Simulation summary

Formula & Space group & Case & Method & e²qQ/h of ²⁷Al [MHz] & Spin density integrated over the atom's Voronoi cell [electrons] \\
\hline
wurtzite AlN & P63mc & Ca on Al's site next to Ga on Al's site, charge +1, spin 1, about C1 symmetry, nucleus: Al with 4 N at 1.85 to 1.91 Å, 3.93 Å from the atom with the most spin & r2SCAN on HSE06 geometries & 5.71 & -0.006 \\
α-aluminum(III) oxide & - & Co at an interstitial site, charge +2, spin 3/2, about Ci symmetry, nucleus: Al with 6 O at 1.83 to 2.03 Å, 3.69 Å from the atom with the most spin, mean of 2 alike & r2SCAN on HSE06 geometries & 2.56 & 0.003 \\